Simulation summary

SrZnGe2O6 [R-3]
functional: PBEsol+D3
effective mass of electrons: 0.36 mₑ

Sn4H8N2S2 [C2/c], +2% biaxial strain in (001), no Poisson relaxation
functional: rVV10
effective mass of electrons: 0.62 mₑ

Rb2InBr4Cl [I4mm]
functional: r2SCAN meta-GGA
effective mass of electrons: 0.53 mₑ

BaSrCa2As2O [I4mm]
functional: DFT (PBEsol)
effective mass of electrons: 0.19 mₑ

Cs2PdHg2Cl8 [C2/m]
functional: WC
effective mass of electrons: 2.45 mₑ

wurtzite CuH
functional: DFT (PBEsol)
effective mass of electrons: 0.44 mₑ

C7H7ClO4 [P-1], P = 2 GPa
functional: r²SCAN+D3(BJ)
remark: doubtful: two programs disagree under rVV10
effective mass of electrons: 5.82 mₑ

Mg3HgSe2Te2 [Amm2]
functional: DFT-LDA
effective mass of electrons: 0.09 mₑ

Cd4Ga6O12S [I-43m]
functional: r2SCAN meta-GGA
effective mass of electrons: 0.27 mₑ

Xe [P63/mmc], at 4 GPa
functional: SG4
effective mass of electrons: 0.30 mₑ

CaS2C2O6H6 [R-3]
functional: PBEsol+D3(BJ)
effective mass of electrons: 0.80 mₑ

AuGaS2 [I-42d]
functional: r2SCAN meta-GGA
effective mass of electrons: 0.08 mₑ

ScAgCr2O8 [I-4m2], P = 8 GPa
functional: mBJ
effective mass of electrons: 1.77 mₑ

In2GaB2N5 [R3m]
functional: MS0
effective mass of electrons: 0.17 mₑ

brookite TiO2 [Pbca], +6.75% shear, axes [010] and [001]
functional: DFT-LDA
effective mass of electrons: 1.81 mₑ
observed: unstrained TiO2 (anatase, I41/amd): electron mass = 1 m_e (approximate)

LuHBrI [P-3m1]
functional: HSE06+D3(BJ)
effective mass of electrons: 0.66 mₑ